DFT results

We ran DFT (LDA) on SnMoS4 (space group Pmmn) and found that its volume is 19.4 Å³/atom.
We ran PBE+D3(BJ) on the (001) K3Cl2Br surface (space group Immm) (13.8 Å thin film) and found that its surface energy is 0.46 J/m2.
When SiS2-type BeCl2 is calculated with hybrid DFT (HSE06), the calculated band gap is 7.90 eV.
We ran HSE06@PBE on HfSnGe2O8 (space group P-1) and found that its calculated band gap is 4.06 eV.